We ran HSE06 on a monoclinic Y$_2$CuFeO$_6$(11$\bar{3}$) slab [P2$_1$/c, #14] (top layer O, then 3 O, from the bulk band edges) and found that its ionization potential (IP) is 6.57 eV.

We ran HSE06 on a monoclinic Ba$_7$B$_4$S$_{13}$(010) slab [C2/c, #15] (top layer S, then 2 S, from the bulk band edges) and found that its ionization potential (IP) is 5.39 eV.